Computed values

Formula  Symmetry  System  Functional  Remark  Result
Ca-Al-Bi compound CaAl$_{2}$Bi$_{2}$  R$\bar{3}$m  -  GGA-PBEsol  -  V/N 29.9 Å³/atom
indium cadmium telluride (In$_{2}$CdTe$_{2}$)  P2$_{1}$/m  -  OFR2  -  calculated bandgap energy 0.00 eV
titanium indium nitride (Ti$_{3}$InN)  Pm$\bar{3}$m  -  RPA@r2SCAN  -  enthalpy of formation -0.88 eV atom⁻¹
Al$_{6}$N$_{5}$Sb  R3  -  rSCAN  doubtful: it includes the strain energy of another functional's geometry  enthalpy of formation -0.97 eV atom⁻¹
AlB$_{4}$N$_{5}$  I$\bar{4}$m2  -  GFN1-xTB (tight binding)  -  lowest Γ-point phonon frequency excluding acoustic modes (imaginary reported as negative) 217.2 1/cm
Cu-In-Sn compound Cu$_{2}$InSn  Pmmn  relaxed from P21/m  LDA  doubtful: it includes the strain energy of another functional's geometry  energy per atom referenced to the Pmmn structure -0.010 meV/atom
Ti-Ta-Cu compound TiTa$_{2}$Cu  P4mm  -  PET-OMat-S (machine-learned potential)  -  lowest Γ-point phonon frequency excluding acoustic modes (imaginary reported as negative) 112.6 1/cm
InSc3N4  Imm2  on the lattice of GaSc3N4  HSE  -  calculated bandgap energy 2.64 eV